Calculated properties

Crystal	Space group	Theory	E_form [eV/atom]
I4 Li2 Zn1	Cmmm	optB88-vdW	-1.23